DFT results

According to DFT-PBEsol, Ba5As2OSe (P4/mmm) (on the lattice of Ba5Sb2OSe) has a Hill shear modulus of 19.70 GPa, a polycrystalline Young's modulus (Hill) of 48.30 GPa, a stiffness matrix element C11 of 65.88 GPa, a stiffness matrix element C12 of 10.44 GPa and a stiffness matrix element C13 of 14.99 GPa.

According to MACE-MPA-0 (machine-learned potential), CdHgBeS3 (Imm2) has a Hill shear modulus of 20.48 GPa, a polycrystalline Young's modulus (Hill) of 54.81 GPa, an isotropic Poisson ratio (VRH) of 0.338, a polycrystalline longitudinal elastic wave velocity vl of 3.980 km s⁻¹, a polycrystalline transverse sound velocity of 1.969 km s⁻¹ and an elastic Debye temperature θD of 235.2 K.

According to PET-OMAD-S (machine-learned potential), BeAsP (Pna2_1) has a Hill shear modulus of 52.03 GPa, a polycrystalline Young's modulus (Hill) of 126.3 GPa, an isotropic Poisson ratio (VRH) of 0.214, a polycrystalline longitudinal elastic wave velocity vl of 6.314 km s⁻¹, a polycrystalline transverse sound velocity of 3.809 km s⁻¹ and an elastic Debye temperature θD of 480.8 K.

According to MACE-MPA-0 (machine-learned potential), ZnBeO2 (I-42d) has a Hill shear modulus of 76.98 GPa, a polycrystalline Young's modulus (Hill) of 198.1 GPa, a stiffness matrix element C11 of 232.5 GPa, a stiffness matrix element C12 of 126.7 GPa, a stiffness matrix element C13 of 124.5 GPa and a stiffness matrix element C33 of 186.3 GPa.

According to DFT-PBEsol, calcium pyroantimonate (P2_1) has a Hill shear modulus of 44.75 GPa, a polycrystalline Young's modulus (Hill) of 117.6 GPa, an isotropic Poisson ratio (VRH) of 0.314, a polycrystalline longitudinal elastic wave velocity vl of 5.681 km s⁻¹, a polycrystalline transverse sound velocity of 2.956 km s⁻¹ and an elastic Debye temperature θD of 420.5 K.

At the PET-MAD-S 1.6 (machine-learned potential) level, Rh4Mo (I4/mmm) shows a Hill shear modulus of 125.0 GPa, a polycrystalline Young's modulus (Hill) of 318.4 GPa, a stiffness matrix element C11 of 435.6 GPa, a stiffness matrix element C12 of 80.22 GPa, a stiffness matrix element C13 of 173.6 GPa and a stiffness matrix element C33 of 382.9 GPa.

According to PET-OMat-S (machine-learned potential), Zn4Fe5Si (P4/mmm) has a Hill shear modulus of 54.70 GPa, a polycrystalline Young's modulus (Hill) of 144.8 GPa, a stiffness matrix element C11 of 226.4 GPa, a stiffness matrix element C12 of 84.41 GPa, a stiffness matrix element C13 of 120.9 GPa and a stiffness matrix element C33 of 143.2 GPa.

At the PET-OMAD-S (machine-learned potential) level, Ta5V3 (P4/mmm) shows a Hill shear modulus of 28.63 GPa, a polycrystalline Young's modulus (Hill) of 81.39 GPa, a stiffness matrix element C11 of 227.8 GPa, a stiffness matrix element C12 of 149.0 GPa, a stiffness matrix element C13 of 139.7 GPa and a stiffness matrix element C33 of 237.8 GPa.

In experiments on KTaO3 (Pm-3m), the shear modulus is 124 GPa, the Young's modulus is 316 GPa and the Poisson's ratio is 0.27. According to DFT-PBEsol, potassium tantalate (Cmmm) has a Hill shear modulus of 63.78 GPa, a polycrystalline Young's modulus (Hill) of 166.4 GPa, a relative energy E_rel (reference: Pm-3m structure) of 40.78 meV atom⁻¹, an isotropic Poisson ratio (VRH) of 0.304 and a polycrystalline longitudinal elastic wave velocity vl of 5.833 km s⁻¹.

According to PET-OMat-S (machine-learned potential), PdCo2Pt (P3m1) has a Hill shear modulus of 77.93 GPa, a polycrystalline Young's modulus (Hill) of 206.4 GPa, a stiffness matrix element C11 of 331.9 GPa, a stiffness matrix element C12 of 150.6 GPa, a stiffness matrix element C13 of 120.0 GPa and a stiffness matrix element C33 of 321.1 GPa.

At the SevenNet-0 (machine-learned potential) level, PtPdRb2O4 (Amm2) shows a Hill shear modulus of 11.44 GPa, a polycrystalline Young's modulus (Hill) of 30.36 GPa, an isotropic Poisson ratio (VRH) of 0.327, a polycrystalline longitudinal elastic wave velocity vl of 3.004 km s⁻¹, a polycrystalline transverse sound velocity of 1.523 km s⁻¹ and an elastic Debye temperature θD of 179.8 K.

According to DFT (r2SCAN), Al3BAs4 (Cm) (on the lattice of Ga3BAs4) has a Hill shear modulus of 53.97 GPa, a polycrystalline Young's modulus (Hill) of 134.3 GPa, a polycrystalline longitudinal elastic wave velocity vl of 6.313 km s⁻¹, a polycrystalline transverse sound velocity of 3.672 km s⁻¹ and an elastic Debye temperature θD of 444.6 K.

According to DFT (r2SCAN), mercury tungstate (I4_1/a) (remark: doubtful: the cell is unstable against strain in DFT) has a Hill shear modulus of 10.47 GPa, a polycrystalline Young's modulus (Hill) of 30.36 GPa, a stiffness matrix element C11 of 134.1 GPa, a stiffness matrix element C12 of 83.69 GPa, a stiffness matrix element C13 of 83.55 GPa and a stiffness matrix element C33 of 128.3 GPa.

According to DFT-PBEsol, RbNiO6I (P312) (on the lattice of KNiO6I) has a Hill shear modulus of 35.49 GPa, a polycrystalline Young's modulus (Hill) of 92.32 GPa, a stiffness matrix element C11 of 183.8 GPa, a stiffness matrix element C12 of 80.51 GPa and a stiffness matrix element C13 of 41.06 GPa.

According to DFT (LDA), Ni9Rh2Cr (P4/mmm) (remark: doubtful) has a Hill shear modulus of 113.0 GPa, a polycrystalline Young's modulus (Hill) of 297.1 GPa, a stiffness matrix element C11 of 362.8 GPa, a stiffness matrix element C12 of 223.2 GPa, a stiffness matrix element C13 of 217.8 GPa and a stiffness matrix element C33 of 356.1 GPa.

According to EAM (force field), PdPt (Pmmn) has a Hill shear modulus of 63.88 GPa, a polycrystalline Young's modulus (Hill) of 177.4 GPa, an isotropic Poisson ratio (VRH) of 0.389, a polycrystalline longitudinal elastic wave velocity vl of 4.544 km s⁻¹, a polycrystalline transverse sound velocity of 1.940 km s⁻¹ and an elastic Debye temperature θD of 266.2 K.